When PtPd6Ag2 (C2/m) is calculated with GGA-PBEsol (remark: without LO-TO splitting), the highest zone-center phonon frequency is 209 cm-1.